{"compound": "amorphous In-Ga-Zn-O (In:Ga:Zn = 5:1:3)", "system": "O atom (bonded to 2 In and 2 Zn; 3.25 Å from the defect) at an O vacancy holding one H (charge +1; as H on metal; the missing O was bonded to 2 In and 2 Zn; nearest metals Zn at 1.7 Å, In at 2.5 Å, In at 2.7 Å, Zn at 2.8 Å and Ga at 3.1 Å)", "method": "LAK on r2SCAN geometries", "remark": "such values missed their lab check; a learned potential made the glass; includes a lasting rearrangement of the glass", "¹⁷O QCC (C_Q) [MHz]": 2.40}
{"compound": "reaction in water of the H₂PO₄⁻ anion with the silicon nitride model compound Si(NHSiH₃)₃-NH₂ to break the Si–N bond", "system": "3 additional explicit water molecules, 1 M etchant, associative mechanism", "method": "ωB97M-V/SMD//B3LYP-D4", "remark": "this method missed its lab check", "Gibbs free energy of the reactant complex relative to the separated reactants at 25 °C [kJ mol⁻¹]": 17.0, "relative Gibbs energy of TS1 (Si-O formation, 25 °C, separated reactants taken as zero) [kJ mol⁻¹]": 36.9, "ΔG of the adduct intermediate with respect to the separate reactants at 25 °C [kJ mol⁻¹]": -10.2, "relative free energy of TS2 at 25 °C (Si-N cleavage, separated reactants taken as zero) [kJ mol⁻¹]": -8.2, "G_rel of the product complex (25 °C, reference: infinitely separated reactants) [kJ mol⁻¹]": -52.8}
{"compound": "amorphous Si3N4 with 4.3 NH2 and 4.3 NH per nm²", "system": "N atom (bonded to 2 H and N, and to Si of the surface; donating an H bond to N) of intact adsorbed N2H4, coverage 0.86 per nm²", "method": "HSE06 ΔSCF on r2SCAN+rVV10 geometries", "remark": "its lab check passed, but had no case like this; one small patch, and a learned potential made the glass; the surface is metastable, as it has a lower form", "N 1s BE (vs. E_vac of the adsorbate-free surface, one-point calibration to experiment) [eV]": 404.99, "nitrogen 1s core-electron binding energy shift (ΔCEBE) from the same level in the substrate [eV]": 3.92}
{"compound": "gas-phase dissociation ZnMe(OiPr) → Zn(OiPr) + CH3", "method": "PBE0-D3(BJ)//ωB97X-D3(BJ)", "remark": "not checked against measurements", "BDE at 0 K [eV]": 3.11}
{"compound": "GaN (0001̄) face covered with adsorbed hydrogen", "system": "reaction Al(CH3)3(g) + H* → Al(CH3)2* + CH4(g) (exchange with a surface group; the molecule's C atom bonds to the surface group's H atom, and the rest of the molecule stays on the surface) at a surface N atom, θ(H) = 3/4, in-plane cell area 1.05 nm²", "method": "r2SCAN+rVV10", "zero-point vibrational contribution to the activation energy out of the adsorbed precursor state [eV]": -0.12, "ZPE correction to the transition state energy, referenced to the separated reactants [eV]": -0.03, "ZPE contribution to the adsorption energy of the precursor state before reaction [eV]": 0.09, "zero-point energy correction to the reaction energy from the separated reactants to the separated products [eV]": 0.02}
{"compound": "gas-phase dissociative ionization e⁻ + PMe2(OtBu) → PMe(OtBu) + CH3⁺ + 2 e⁻", "method": "B2GP-PLYP-D3(BJ)//ωB97X-D3(BJ)", "remark": "not checked against measurements", "thermodynamic energy threshold E_thr at 0 K [eV]": 12.71}
{"compound": "Br⁻ + LuBr⁺ ion-pair channel of gas-phase LuBr₂ under electron impact", "method": "ωB97M-V//ωB97X-D3(BJ)", "remark": "not checked against measurements", "thermodynamic energy threshold E_thr at 0 K [eV]": 7.60}
{"compound": "bare Rh(111) surface", "system": "Mo atom (bonded to 2 O and 2 Cl, and to Rh of the surface) of intact adsorbed MoO2Cl2, coverage 1.01 × 10¹⁴ cm⁻²", "method": "RPBE ΔSCF on r2SCAN+rVV10 geometries", "remark": "its lab check passed, but had no case like this; its calibration, in a metal, may not carry over; at best metastable, as a reacted form is lower; less sure for a transition metal in a compound", "BE(Mo 3d5/2) relative to the Fermi edge with single-line experimental calibration [eV]": 229.48}
{"compound": "a-InGaZnO₄ (cooling rate 3 K/ps)", "system": "O atom (bonded to 1 In, 1 Ga and 1 Zn; 2.93 Å from the defect) at an O vacancy (charge 0; the missing O was bonded to 1 Ga and 2 Zn; nearest metals Zn at 1.5 Å, Ga at 1.7 Å, Zn at 1.9 Å, Zn at 3.2 Å and Zn at 3.5 Å)", "method": "r2SCAN meta-GGA", "remark": "such values missed their lab check; a learned potential made the glass", "¹⁷O QCC (C_Q) [MHz]": 5.45, "EFG asymmetry parameter η": 0.40}
{"compound": "Si dangling bond with three Si back-bonds in the near-interface region of Si(001) covered by Si₂N₂O", "system": "1.0 Å into the Si from interface 2, total charge 0, reaction: Si• + H2 → Si-H + H", "method": "r2SCAN + harmonic transition-state theory", "remark": "one path at one site in one model; the released atom ends up bonded, not free; an end point may not be fully relaxed; only H's modes are counted; no tunnelling; the same calculation in HSE06 missed its lab check", "hydrogen-to-deuterium isotope effect on the forward reaction rate at 125 °C": 4.6, "hydrogen-to-deuterium isotope effect on the forward reaction rate at 400 °C": 2.8}
{"compound": "pseudomorphic Ni on Ag(110)", "system": "3 monolayers", "method": "r2SCAN+rVV10", "remark": "two layers have merged into one denser, buckled layer", "work function Φ [eV]": 4.78, "shortest interfacial bond length to substrate Ag [Å]": 2.58, "Bader charge per atom in the first layer [e]": 0.03, "unsigned Hirshfeld spin moment per atom in the outermost layer [Bohr magnetons]": 0.89, "surface d-band center vs. EF, top layer [eV]": -1.60}
{"compound": "Nb", "space_group": "Im3̄m", "system": "Siᵢ migration", "method": "optB86b-vdW on r2SCAN geometries", "remark": "not checked against measurements; activation energies built on it missed their lab check", "Em (3D) [eV]": 0.28}
{"compound": "the reaction CNH2* → NH2* + C* on Ru(0001)", "method": "rev-vdW-DF2", "remark": "not checked against measurements", "energy of reaction with all species adsorbed separately [eV]": -0.10}
{"compound": "(H₂)_i in amorphous In–Ga–Zn–O (In:Ga:Zn = 1:1:4)", "system": "mean over sites beside voids", "method": "HISS + transition-state theory with r2SCAN prefactors", "remark": "a learned potential made the glass; not checked against measurements", "log10 of the lowest-barrier hop rate per second, H₂ → H on metal + hydroxyl, charge 0, 100 °C": 6.1, "log10 of the lowest-barrier hop rate per second, H₂ → H on metal + hydroxyl, charge 0, 250 °C": 7.8, "log10 of the lowest-barrier hop rate per second, H₂ → H on metal + hydroxyl, charge 0, 400 °C": 8.7}
{"compound": "Cl adsorbed on Al/Rh-terminated RhAl(110)", "system": "chlorine in the energetically favored site, area density 1.3 nm⁻²", "method": "RPBE on rescaled rev-vdW-DF2 geometries", "remark": "the same calculation in rev-vdW-DF2 missed its lab check on pure metals", "adsorption energy (Cl taken from gaseous HCl minus ½ H2, negative if exothermic) [eV]": -0.79}
{"compound": "gaseous TiH3(SH)", "system": "name: trihydrido(sulfanyl)titanium", "method": "binary-encounter-Bethe (BEB) theory on Hartree-Fock orbitals with an ωB97M-V threshold", "remark": "not checked against measurements; Hartree-Fock's electronic state may differ from DFT's", "σ_ion (total, electron impact, 100 eV) [Å²]": 8.20, "σ_ion (total, electron impact, 200 eV) [Å²]": 6.32, "σ_ion (total, electron impact, 500 eV) [Å²]": 3.64, "σ_ion (total, electron impact, 1000 eV) [Å²]": 2.19}
{"compound": "SiH3(NiPr2) adsorbed on bare NiSi(010), in the setting Pnma, whose b is the shortest axis", "system": "coverage 0.89 per nm², intact", "method": "r2SCAN+rVV10", "remark": "not checked against measurements; the thin slab distorts; the surface is metastable, as it has a lower form", "adsorption energy (negative if bound) [eV]": -1.79}
{"compound": "gaseous RuF2Cl", "system": "name: chlorodifluororuthenium", "method": "binary-encounter-Bethe (BEB) theory on Hartree-Fock orbitals with an ωB97M-V threshold", "remark": "not checked against measurements; Hartree-Fock's electronic state may differ from DFT's", "σ_ion (total, electron impact, 12 eV) [Å²]": 0.0741, "σ_ion (total, electron impact, 15 eV) [Å²]": 0.625, "σ_ion (total, electron impact, 20 eV) [Å²]": 2.15, "σ_ion (total, electron impact, 30 eV) [Å²]": 4.95, "σ_ion (total, electron impact, 50 eV) [Å²]": 7.63, "σ_ion (total, electron impact, 70 eV) [Å²]": 8.53}
{"compound": "bare W(110) surface", "system": "N atom (in C6H18N3Ti; bonded to 2 C and Ti) of the adsorbed product of the step Ti(NMe2)4 → Ti(NMe2)3* + NMe2*, coverage 0.88 × 10¹⁴ cm⁻²", "method": "PBEsol ΔSCF on r2SCAN+rVV10 geometries", "remark": "not checked against measurements; the product may have lower forms", "ΔBE(N 1s) relative to N bound to 2 C and Ti in TDMAT vapor, with the surface's pre-adsorption work function φ added [eV]": -0.16}
{"compound": "bare m-ZrO₂(1̄11) surface", "system": "C atom (in C9H24HfN3; bonded to 2 H, N and C; one of 3 alike) of the adsorbed product of the step Hf(NEtMe)4 → Hf(NEtMe)3* + NEtMe*, coverage 0.75 × 10¹⁴ cm⁻²", "method": "HSE06 ΔSCF on r2SCAN+rVV10 geometries", "remark": "its lab check passed, but had no case like this; the product may have lower forms", "C 1s BE (vs. E_vac of the adsorbate-free surface, one-point calibration to experiment) [eV]": 290.77}
{"compound": "InSb", "space_group": "F4̄3m", "system": "tensile axis ∥ [100], all other σij = 0", "method": "RPBE", "tensile Cauchy stress σ at a strain of 30% [GPa]": 7.85, "tensile Cauchy stress σ at a strain of 32.5% [GPa]": 7.63}
{"compound": "an N vacancy near the interface of Al2O3 on GaN(0001)", "system": "4.1 Å into the GaN from interface 1, the Ga face, (0001), of GaN against Al2O3, at a site bonded to 4 Ga", "method": "HISS", "remark": "one site in one model; a metastable level in HSE06; the same calculation in HSE06 missed its lab check", "energy of the +3/+2 transition level relative to the valence-band edge of GaN [eV]": 0.92, "energy of the +2/+1 transition level relative to the valence-band edge of GaN [eV]": 0.87}
{"compound": "gaseous As(NH2)2", "system": "name: diamidoarsenic", "method": "ωB97M-V//ωB97X-D3(BJ)", "As 4p character of the excess-electron orbital in the relaxed anion [%]": 95, "√⟨r²⟩ of the excess-electron orbital at the anion's equilibrium structure [Å]": 1.8}
{"compound": "(1̄11)-oriented monoclinic HfO₂ after surface hydroxylation (2.3 × 10¹⁴ terminal and 2.3 × 10¹⁴ bridging OH groups/cm²)", "system": "surface Hf atom (bonded to 6 O, and to O of the adsorbate; 1.8 Å below the adsorbate-free surface's top heavy atom) beside the adsorbed product of the step O-MoF5* + H2O → O-MoF4(OH)* + HF (earlier: MoF6 binds at O-H and loses F as HF), coverage 0.76 × 10¹⁴ cm⁻²", "method": "r2SCAN on r2SCAN+rVV10 geometries", "remark": "the product may have lower forms", "ground-state QTAIM charge of Hf [e]": 2.66, "final-state Bader charge of Hf, including the core-hole charge [e]": 2.82}
{"compound": "layered hexagonal (held flat) Al0.67Sc0.33N with Mg on 8.33% of the cation sites and O on 8.33% of the anion sites", "system": "stress-free, one quasi-random Al28Sc16Mg4N44O4 cell", "method": "r2SCAN+rVV10", "remark": "not checked against measurements", "energy difference from the wurtzite phase, E − E_wurtzite [meV per formula unit]": 65.0}
{"compound": "pair of neutral S and V atoms in vacuum", "system": "lowest electronic state found, head-on collision, vs. center-of-mass energy", "method": "scalar-relativistic LDA", "remark": "not checked against measurements", "minimum interatomic separation R_min in a collision at 1 eV [Å]": 1.505, "minimum interatomic separation R_min in a collision at 3 eV [Å]": 1.457, "minimum interatomic separation R_min in a collision at 10 eV [Å]": 1.340, "minimum interatomic separation R_min in a collision at 30 eV [Å]": 1.151, "minimum interatomic separation R_min in a collision at 100 eV [Å]": 0.908, "minimum interatomic separation R_min in a collision at 300 eV [Å]": 0.693}
{"compound": "the gas-phase reaction Al(acac)(CH3)2 → Al(acac)(CH3) + CH3", "system": "acac: acetylacetonate", "method": "RPBE//PBE0-D3(BJ)", "remark": "not checked against measurements", "298 K enthalpy of reaction [kJ mol⁻¹]": 299.0}
{"compound": "thermal ALD of CoAl on Al/Co-terminated CoAl(110) from Co(CO)3(NO), then Al(N(CH3)2)3, then H2", "system": "doses: 10 Pa for 2 s then 100 Pa for 10 s then 100 Pa for 10 s, with 5 s purges", "method": "a mean-field microkinetic model on r2SCAN+rVV10//rev-vdW-DF2 (worse than guessing on published processes)", "remark": "this model missed its lab check; growth from the precursor alone may be false; the model has no sink for the precursor's carbon, so any that stays limits growth; saturation is unsure, as dense layers rebuild the surface; the slab's lower magnetic state isn't used; no growth of CoAl, with solid Al2O3 favoured; that may be false, as this functional puts deposition too far uphill; not yet steady", "net growth per cycle (GPC) of Al at 200 °C [atoms/nm²]": 0.00, "net growth per cycle (GPC) of Co at 200 °C [atoms/nm²]": 0.030, "net growth per cycle (GPC) of Al at 300 °C [atoms/nm²]": 0.00, "net growth per cycle (GPC) of Co at 300 °C [atoms/nm²]": 0.14}
{"compound": "SiMe3(OMe) adsorbed on amorphous SiO2 with 4.1 Si-CH3 per nm²", "system": "coverage 0.69 per nm², intact", "method": "r2SCAN+rVV10", "remark": "not checked against measurements; one small patch, and a learned potential made the glass", "adsorption energy (negative if bound) [eV]": -0.56}
{"compound": "one Rh atom on free-standing monolayer 1H-MoS2 with two S vacancies, one in each face and as close as they can be", "system": "where it lands", "method": "r2SCAN+rVV10", "Rh Bader charge [e]": -0.09, "Hirshfeld moment on Rh [Bohr magnetons]": 0.81, "spin moment of the whole cell (N↑ − N↓) [Bohr magnetons]": 1, "minimum Rh–Mo distance [Å]": 2.57}
{"compound": "gas-phase reaction HfCp2(NMe2)2 → HfCp2(NMe2) + NMe2", "method": "a collision-limit estimate on PBE0-D3(BJ)", "remark": "not checked against measurements", "log10 of an upper bound on the high-pressure rate constant in s⁻¹ at 200 °C": -12.1, "log10 of an upper bound on the high-pressure rate constant in s⁻¹ at 300 °C": -6.5, "log10 of an upper bound on the high-pressure rate constant in s⁻¹ at 400 °C": -2.6}
{"compound": "the reaction SiHI* → SiI* + H* on Si-terminated tetragonal MoSi2(112)", "method": "r2SCAN+rVV10//rev-vdW-DF2", "remark": "not checked against measurements; the surface itself rearranges", "energy of reaction with all species adsorbed separately [eV]": -0.20}